crystal	symmetry	method	ω_p [eV]	v_F,rms [×10⁵ m/s]	ρ·λ [×10⁻¹⁶ Ω m²]	minimum plasma frequency [eV]	largest principal plasma frequency [eV]	figure of merit ρλ along the optimal transport axis [×10⁻¹⁶ Ω m²]
ScIr2Zn	P4/mmm	DFT-r2SCAN	6.13	8.51	11.3	5.89	6.60	9.50
PaScLi2Se4	P2/m, no. 10	DFT-r2SCAN	1.20	1.85	65.4	0.27	1.65	37.1
Ga5Cu	I4/mcm, no. 140	DFT-r2SCAN	6.51	9.53	12.1	5.81	7.72	9.28
Rh7La2P4	Pmn2_1, no. 31	DFT-r2SCAN	2.13	2.42	28.8	1.12	2.60	18.9
Pd3La2Ge	Fmmm, no. 69	DFT-r2SCAN	2.61	2.88	23.9	2.10	3.00	20.3
ZnRu3Hf4	Pmmm, no. 47	DFT-r2SCAN	3.34	5.77	25.9	2.78	3.79	20.8
Sc3NiSi2	Pnma	DFT-r2SCAN	1.77	2.11	35.7	1.41	2.33	20.4
SnIn2Ba2	C2/m, no. 12	DFT-r2SCAN	2.06	4.03	48.6	1.02	2.97	23.3
Cu3Se2Br	Cc, no. 9	DFT-r2SCAN	2.83	3.14	20.9	2.77	2.94	20.0
MnPt2Au	P4/mmm	DFT-r2SCAN	5.36	6.58	12.9	5.14	5.46	12.0
PdLa2Ge	P2_1/m, no. 11	DFT-r2SCAN	1.74	3.01	52.8	1.26	2.00	40.0
Ga3Au2IrZrHf2	Amm2, no. 38	DFT-r2SCAN	2.74	3.90	27.2	1.95	3.82	13.0